Compound  Space group  Case  Method  Remark  Result
1T-SnS2  -  under +1.2% shear between [0001] and [11-20]  rev-vdW-DF2  -  strain-induced change in total energy 0.106 meV per atom; shearing stress 0.123 GPa
MgCd3S4  P3m1  +1.5% uniaxial strain along [0001]  SCAN+rVV10  -  strain-induced change in total energy 1.240 meV per atom; σ_uniaxial (tensile > 0) 1.197 GPa
Ca2Ti2SnSiO10  C2  +0.75% biaxial strain in the (010) plane  GGA-PBEsol  -  strain-induced change in total energy 0.796 meV per atom; mean in-plane stress σ_∥ (positive = tensile) 1.366 GPa
SnNa2TeO6  R3  +2% uniaxial deformation along [0001]  MACE-MPA-0 (machine-learned potential)  -  strain-induced change in total energy 1.310 meV per atom; σ_uniaxial (tensile > 0) 1.502 GPa
GaAlAu4Mg2Ca2  C222  -4.5% biaxial strain parallel to (010), zero out-of-plane strain  PET-OMat-S (machine-learned potential)  -  strain-induced change in total energy 38.08 meV per atom; mean in-plane stress σ_∥ (positive = tensile) -6.876 GPa
wurtzite ZnSe  -  under +5.4% shear between [11-20] and [1-100]  SevenNet-0 (machine-learned potential)  -  strain-induced change in total energy 4.577 meV per atom; shearing stress 1.146 GPa
Mg2CdZn3O6  P3m1  +0.8% biaxial strain in the (10-10) plane  MACE-MPA-0 (machine-learned potential)  -  strain-induced change in total energy 1.094 meV per atom; mean in-plane stress σ_∥ (positive = tensile) 2.049 GPa
PbSe2  Pa-3  -1.2% (111) biaxial strain  SevenNet-0 (machine-learned potential)  -  strain-induced change in total energy 0.524 meV per atom; mean in-plane stress σ_∥ (positive = tensile) -0.207 GPa
AlGa2InP4  P-4m2  +1% (001) biaxial strain  r2SCAN+D3(BJ)  -  strain-induced change in total energy 1.729 meV per atom; mean in-plane stress σ_∥ (positive = tensile) 1.326 GPa
NbLa2KO6  C2/m  +3% (010) biaxial strain  GGA-PBEsol  -  strain-induced change in total energy 15.64 meV per atom; mean in-plane stress σ_∥ (positive = tensile) 4.973 GPa
Ga2Al3P4As  Imm2  +2.4% biaxial strain in the (010) plane, other dimensions held  GGA-PBEsol  -  strain-induced change in total energy 14.33 meV per atom; mean in-plane stress σ_∥ (positive = tensile) 4.380 GPa
AlBNP  Pmm2  -2% (010) biaxial strain  CHGNet 0.3.0 (machine-learned potential)  doubtful: it relaxed to a cell whose proportions differ from the given one's by over 8%  strain-induced change in total energy 4.207 meV per atom; mean in-plane stress σ_∥ (positive = tensile) -2.435 GPa
Ti2VSiC4  P3m1  -1.5% uniaxial deformation along [11-20]  PET-OMat-S (machine-learned potential)  -  strain-induced change in total energy 1.780 meV per atom; σ_uniaxial (tensile > 0) -3.197 GPa
AcLaLi4K2As4  C2/m  +1% biaxial strain parallel to (001), zero out-of-plane strain  r²SCAN  -  strain-induced change in total energy 1.220 meV per atom; mean in-plane stress σ_∥ (positive = tensile) 0.752 GPa
In2Rh  Cmc2_1  -3% uniaxial deformation along [001]  MACE-MPA-0 (machine-learned potential)  -  strain-induced change in total energy 3.494 meV per atom; σ_uniaxial (tensile > 0) -1.628 GPa
ZnCdMg2Se4  Cm  +0.8% (001) biaxial strain  GGA-PBEsol  -  strain-induced change in total energy 0.667 meV per atom; mean in-plane stress σ_∥ (positive = tensile) 0.519 GPa
rutile-type OsO2  -  under +3.6% shear between [110] and [001]  SevenNet-0 (machine-learned potential)  -  strain-induced change in total energy 2.454 meV per atom; shearing stress 2.016 GPa
SnPb2MgS4  P2/m  -1.2% uniaxial deformation along [100]  SCAN+rVV10  -  strain-induced change in total energy 0.635 meV per atom; σ_uniaxial (tensile > 0) -0.752 GPa
B8 BaO  -  -2% (10-10) biaxial strain  PET-OMAD-S+D3(BJ) (machine-learned potential)  -  strain-induced change in total energy 6.395 meV per atom; mean in-plane stress σ_∥ (positive = tensile) -2.624 GPa
Zn2Si2PAs3  C2  +2% (001) biaxial strain  LDA  -  strain-induced change in total energy 7.584 meV per atom; mean in-plane stress σ_∥ (positive = tensile) 3.048 GPa
YSeO3F  P2_1/m  +1.5% axial strain along [100] at fixed cross-section  r2SCAN+D3(BJ)-ATM  -  strain-induced change in total energy 1.915 meV per atom; σ_uniaxial (tensile > 0) 2.404 GPa
InTl3K2Br6  C2  +0.5% (001) biaxial strain  GGA-PBEsol  -  strain-induced change in total energy 0.091 meV per atom; mean in-plane stress σ_∥ (positive = tensile) 0.083 GPa
M'-TaLuO4  P2/c  +2.4% (100) biaxial strain  r²SCAN  -  strain-induced change in total energy 8.652 meV per atom; mean in-plane stress σ_∥ (positive = tensile) 3.873 GPa
ordered Mg0.5Cd0.5S  R3m  +1% uniaxial deformation along [0001]  GGA-PBEsol  -  strain-induced change in total energy 0.442 meV per atom; σ_uniaxial (tensile > 0) 0.692 GPa